DFT results

* AlB2-type manganese diboride (P6/mmm): MS2 (remark: in its own antiferromagnetic order) magnetization M 0.00 μ_B/atom; vs expt.: saturation moment per atom 0.0833 μB (AlB2 type, bulk magnetic measurements)
* B27 iron monoboride: BEEF-vdW rigidity modulus μ of the isotropic aggregate 155 GPa, isotropic modulus of elasticity E 386 GPa, Poisson coefficient ν in the isotropic approximation 0.244, elastic stiffness c11 392 GPa, elastic stiffness c12 177 GPa, elastic stiffness c13 155 GPa; vs expt.: Young's modulus 343 GPa (298 K), Poisson's ratio 0.15
* delta-AuSn (P63/mmc): OFR2 lattice parameter a 4.325 angstrom, length of lattice vector c 5.577 angstrom; vs expt.: a = 4.323, c = 5.523 Å (NiAs (B8) type, powder, X-ray diffraction)
* klockmannite copper(II) selenide (P63/mmc): RPBE E_f -0.09 eV atom⁻¹; vs expt.: formation enthalpy -39.5 kJ/mol (298 K)